DFT results

| Compound | Symmetry | System | Method | Remark | Result |
|---|---|---|---|---|---|
| Pt3 W2 | No. 139 | - | OFR2 | - | near-Fermi-level density of states (DOS, window half-width ≈ 0.2 eV) 0.759 states/eV per atom |
| cadmium carbodiimide | No. 166 | +1.5% biaxial strain in the (11-20) plane | hybrid DFT (HSE06) | - | theoretical minimum direct energy gap 3.622 eV |
| Cs2 Li2 O4 Th1 | No. 12 | - | DFT (r2SCAN) | doubtful | harmonic average of the effective mass of holes over crystal directions 2.604 m₀ |
| Ba4 Ca1 S2 Se3 | No. 8 | - | DFT (PBEsol) | - | mean atomic volume 31.9 Å3/atom |
| Br1 Cs6 H4 I1 | No. 12 | - | DFT (r2SCAN) | - | mean atomic volume 39.3 Å3/atom |
| Ag2 Pb1 S1 Si1 Te3 | No. 8 | - | DFT (r2SCAN) | - | electron band mass 0.53 m₀ |
| InBN2 | P-4m2 | at 3 GPa | DFT (r2SCAN) | - | volume change -1.321 % |
| Li1 Na1 Rb2 Te2 | No. 115 | - | DFT (PBEsol) | - | low-frequency dielectric constant 9.3 |
| Cu5 Ti1 | No. 216 | - | DFT (r2SCAN) | - | ρ(300 K) 69.6 uOhm cm |
| Be3 Cd1 S3 Se1 | No. 25 | +3% uniaxial strain along [100] | DFT (PBEsol) | - | strain energy 5.156 meV atom⁻¹; stress along the uniaxial loading direction (positive for tension) 3.249 GPa |
| Cu4 Zn5 | No. 139 | at 8 GPa | DFT (PBEsol) | without LO-TO splitting | highest Γ-point phonon frequency 228 cm-1 |
| Au1 F6 Y1 | No. 148 | - | DFT (PBEsol) | doubtful | mean atomic volume 18.3 Å3/atom |
| Mg6RhIn2 | P-62m | - | vdW-DF-cx | - | mean atomic volume 21.0 Å3/atom |
| Bi1 K1 S1 Se1 | No. 160 | - | DFT (r2SCAN) | - | theoretical VBM–CBM gap 1.64 eV |
| GaAl3P3Sb | Pmm2 | on the lattice of GaAl3P3As | DFT (r2SCAN) | without LO-TO splitting | highest Γ-point phonon frequency 472 cm-1 |
| Au1 Ga1 La1 Sr1 | No. 216 | - | DFT (LDA) | - | formation enthalpy -0.58 eV per atom |
| N1 O2 Sr1 Ta1 | No. 99 | - | mBJ | - | harmonic average of the effective mass of holes over crystal directions 1.496 m₀ |
| Ba1 Si3 Zn1 | No. 119 | - | DFT (PBEsol) | - | bulk elastic modulus 70 GPa |
| CdSc2O4 | Fd-3m | - | DFT (PBEsol) | - | low-frequency dielectric constant 16.6 |
| gallium orthovanadate | No. 216 | on the lattice of AlVO4 | PET-OMat-S+D3(BJ) (machine-learned potential) | - | lowest optical-branch frequency at the BZ center (negative for an imaginary mode) -150.3 cm-1 |
| Nb3 O6 W1 | No. 146 | - | PET-MAD-S 1.6 (machine-learned potential) | doubtful: the cell is unstable against strain in DFT | bulk elastic modulus 227 GPa |
| N2 Pb1 Si1 | No. 122 | - | hybrid DFT (HSE06) | - | mass density 8.111 g/cm^3; average distance from each atom to its closest neighbor 1.972 Å; unit-cell parameter a 5.389 Å; cell length c 7.424 Å; mean Pb-site bond distance (CN = 4) 2.654 Å |
| CsBH4 | F-43m | - | hybrid DFT (HSE06) | - | mean atomic volume 16.6 Å3/atom |
| Ag5 Cd1 | No. 216 | - | hybrid DFT (HSE06) | - | near-Fermi-level density of states (DOS, window half-width ≈ 0.2 eV) 0.316 states/eV per atom |
| Cs2 F5 Zn1 | No. 123 | +2% biaxial strain in the (001) plane, other dimensions held | r²SCAN+SOC | doubtful: the average over energy may be far from the value at the Fermi level itself, and can even change the other way | near-Fermi-level density of states (DOS, window half-width ≈ 0.2 eV) 0.879 states/eV per atom |
| Al4 As2 N1 Sb1 | No. 82 | - | DFT (PBEsol) | - | mean atomic volume 20.1 Å3/atom |
| Ag3 Au1 Ca4 P4 | No. 44 | - | DFT (r2SCAN) | - | lowest optical-branch frequency at the BZ center (negative for an imaginary mode) 54.12 cm-1 |
| elemental chlorine | No. 64 | - | rVV10 | - | lowest optical-branch frequency at the BZ center (negative for an imaginary mode) 47.70 cm-1 |
| Ag5 Bi1 F8 | No. 12 | - | DFT (PBEsol) | - | bulk elastic modulus 34 GPa |
| As2 Ba1 Hf1 O8 | No. 147 | - | MACE-MPA-0+D3(BJ) (machine-learned potential) | - | polycrystalline shear modulus in the Voigt-Reuss-Hill approximation 24.83 GPa; aggregate Young's modulus Y (VRH) 61.05 GPa; stiffness matrix element C11 74.80 GPa; stiffness matrix element C12 5.45 GPa; stiffness matrix element C13 31.23 GPa; stiffness matrix element C33 53.45 GPa |
| Au2 Ga1 Zr1 | No. 225 | on the lattice of ZrCu2Ga | HISS+SOC | - | near-Fermi-level density of states (DOS, window half-width ≈ 0.2 eV) 0.225 states/eV per atom |
| Cr1 In1 O2 | No. 166 | +1.5% biaxial strain in the (11-20) plane | optB88-vdW | - | net spin moment 0.73 μ_B/atom |